{"formula": "LaNiSi", "sg": "I41md, no. 109", "case": "r2SCAN-optimized geometry", "xc": "r2SCAN + spin-orbit coupling + Boltzmann transport with a constant relaxation time", "remark": "the same calculation in r2SCAN missed its lab check on Hall coefficients for a constant mean free path; a component's sign depends on the scattering that is assumed", "ordinary RH (B ∥ a, B → 0, 295 K) [×10⁻¹⁰ m³/C]": 5.14, "ordinary weak-field Hall coefficient at 295 K with the field along the c axis (negative for electron-like carriers) [×10⁻¹⁰ m³/C]": -0.186, "direction-averaged ordinary low-field Hall coefficient RH at 295 K (negative for electrons) [×10⁻¹⁰ m³/C]": 3.37}
{"formula": "Sc single atom on freestanding graphene with a V6 hole (one C6 ring removed) edged by 6 substitutional O atoms", "xc": "RPBE on r2SCAN+rVV10 geometries", "remark": "the same calculation in r2SCAN+rVV10 missed its lab check", "binding energy at the most stable site, relative to the free atom (positive = bound) [eV]": 1.22, "ΔE at the most stable site, relative to an adatom on the defect-free sheet [eV]": -0.36}